We ran r2SCAN+SOC on electron carriers in Sr(PF6)F [P-1, No. 2] and found that its Seebeck coefficient at 900 K and a carrier concentration of 1e+18 cm⁻³ is -573 μV/K, its Seebeck coefficient at 900 K and a carrier concentration of 1e+19 cm⁻³ is -376 μV/K and its Seebeck coefficient at 900 K and a carrier concentration of 1e+20 cm⁻³ is -188 μV/K.